Simulation summary

formula  space group  case  functional  paramagnetic bandgap E$_{g}$ calculated with DMFT [eV]  maximum persistent local magnetic moment along one axis in the paramagnetic state (DMFT) [μ_B]  largest DMFT instantaneous on-site magnetic moment (z component) [μ_B]
Mn2SiO4  Pnma  double counting: following, kelvin: 600  PBEsol+DMFT at 600 K, paramagnetic  4.3  4.9  4.89